First-principles data

(100)-oriented Cu2O carrying 5.6 OH/nm² in bridge sites (simulating copper's native oxide) relative to methyl-capped amorphous SiO2 carrying 2.8 Si-CH3 and 1.4 residual OH per nm² (simulating SiOCH), initial uptake of bis(ethylcyclopentadienyl)ruthenium after the inhibitor ethanol (100 Pa; a layer with a one-molecule gap in each cell wherever it stays), at 10 Pa precursor / transition-state theory on optB88-vdW//r2SCAN+rVV10 (no better than guessing on published processes) (remark: r2SCAN+rVV10 missed its lab check on sticking probabilities; first steps on ideal surfaces, not a film's selectivity; one patch of a glass that a learned potential made; the limits are for a further step that takes 1 s or no time; the slab may have a lower form; this approach missed its lab check on selectivity; uptake on SiOCH is rough; uptake on oxidised Cu is rough) / lower-bound estimate of the decadic logarithm of the uptake-rate ratio of oxidised Cu to SiOCH at 150 °C: -1.9 / upper limit of log10 of the uptake rate on oxidised Cu over that on SiOCH at 150 °C: 1.8